Within r2SCAN+rVV10, Ba2AuZnN (P21/m) is found to have a CIE 1976 lightness of 61, an a* of -3, a colour coordinate b* of -5 and a chroma in the CIE L*a*b* colour space of 6.